First-principles data

Q: What does r²SCAN+rVV10 with HSE06 band edges give for Ta(110) on Sr-ended SrZrO3(101) (orthorhombic perovskite structure)?
A: The electron barrier height is 0.63 eV.

Q: What does r²SCAN+rVV10 give for Fm3̄m VN(100) on top of I4̄2m Cu₂HgSiTe₄(001) (remark: this method failed a lab check: work of separation)?
A: The ideal work of separation (W_sep) is 0.67 J/m².

Task: estimate the r2SCAN meta-GGA result for the Ba/In₂AsP(001) interface.
Answer: interface energy -3.07 J/m²

Task: estimate the r²SCAN+rVV10 result for the Sn(100)/N-terminated tungsten carbide-type TaN(101̄2) interface.
Answer: separation work 1.23 J/m², Young contact angle θ_Y 0 deg and interfacial distance 1.83 Å

Q: What does r²SCAN+rVV10 with HSE06 band edges give for Pnma Sb2S3(100) on Fm-3m CaF2(110)?
A: The barrier height for holes going from Sb₂S₃ to CaF₂ is 3.65 eV and the barrier height for electrons going from CaF₂ to Sb₂S₃ is -4.06 eV.

Task: estimate the r²SCAN with HSE06 band edges result for the Nb₅Si₃/Si(111) interface, with Ba segregated at the interface (remark: this method failed its lab check).
Answer: electron barrier height 0.20 eV and hole barrier height 0.92 eV

Task: estimate the r²SCAN+rVV10 result for I41/amd Sn(101) on P6/mmm TaB2(10-11).
Answer: ideal work of separation (W_sep) 1.62 J/m², shortest distance across the interface 2.40 Å and work function of Sn minus that of TaB₂ -0.28 eV

Task: estimate the r²SCAN with HSE06 band edges result for largely disordered HfMg on amorphous HfO2 with 7 O/nm² between them (remark: a learned potential made the glass; doubtful).
Answer: hole barrier height 4.529 eV